DFT results

HSE06-D3(BJ)//r²SCAN+rVV10 predicts that the reaction O-H* + SiH(NMe2)3 → O-SiH(NMe2)2* + HNMe2 (SiH(NMe2)3 = tris(dimethylamino)silane) on OH-terminated amorphous SiO₂ (4.1 OH nm⁻²) (1.45 nm² cell) (remark: not checked against measurements; one patch of a glass that a learned potential made; the slab has a lower form) has a reaction energy (from the separated reactants to the adsorbed products) of -1.28 eV, a reaction energy (from the separated reactants to the separated products) of -1.04 eV and a desorption energy of the gaseous product of 0.24 eV. CCSD(T)//ωB97X-D3(BJ) gives electron-impact ion-pair formation from gas-phase MoO₂FCl giving MoO₂F⁺ and Cl⁻ (remark: not checked against measurements; some of this molecule's thresholds have a large triples correction) a thermochemical threshold energy at 0 K of 10.22 eV.